Ga7P2As2Sb3 (P1), Cd substituting for Ga (next to 4 Sb), 1 in 14
functional: PET-OMat-S+D3(BJ) (machine-learned potential)
substitution energy E<sub>sub</sub>: 0.77 eV

ScSbTe<sub>3</sub> (Pnma, no. 62)
functional: GGA-PBEsol
mean atomic volume: 31.1 Å^3/atom

Pd<sub>3</sub>NiZrHf<sub>2</sub>As<sub>4</sub> (Cm, no. 8)
functional: optB88-vdW
remark: doubtful: it includes the strain energy of another functional's geometry
mixing energy relative to Hf<sub>2</sub>ZrNi<sub>4</sub>As<sub>4</sub> and Hf<sub>2</sub>ZrPd<sub>4</sub>As<sub>4</sub> in the I-42m structure: 0.326 meV/atom

α′-InAg<sub>3</sub>, Mg on the In site (Mg<sub>In</sub>), 1-in-8 replacement
functional: r²SCAN
density of electronic states g(E) within roughly 0.4 eV on either side of the Fermi level: 0.287 states/eV per atom

CoW<sub>2</sub>Mo<sub>3</sub>Ta<sub>6</sub> (Immm, no. 71)
functional: EAM (force field)
polycrystalline shear modulus in the Voigt-Reuss-Hill approximation: 80.10 GPa
Hill-averaged Young's modulus: 212.6 GPa
maximum zone-centre vibrational frequency of the computational cell: 229.5 cm^-1
mixing energy relative to Ta<sub>6</sub>Mo<sub>5</sub>Co and Ta<sub>6</sub>W<sub>5</sub>Co in the Immm structure: 1.884 meV/atom
ν (Hill average): 0.327
longitudinal sound velocity v<sub>l</sub> (polycrystalline): 4.543 km s⁻¹

AuAgCa<sub>2</sub>As<sub>2</sub>, (11-20) film, thickness of about 9 Å, with substitution of the outermost Ag by Li
functional: HSE
E<sub>vac</sub> − E<sub>CBM</sub>: 2.94 eV

FeLaSi<sub>3</sub> (I4mm, no. 107), neutral interstitial Fe (Fe<sub>i</sub>), 25 atoms per supercell
functional: DFT-LDA
remark: doubtful: the average over energy may be far from the value at the Fermi level itself, and can even change the other way
density of electronic states g(E) within roughly 0.4 eV on either side of the Fermi level: 0.509 states/eV per atom

ZnVF5 (C2/c), O substituting for F (site 1 of 3), 10% O
functional: HSE
a: 8.484 Å
unit-cell edge length b: 6.168 Å
c-axis lattice parameter: 7.406 Å
average of the 3 shortest interatomic distances from the doping site: 2.012 Å
volumetric strain based on volume per atom: -2.165 %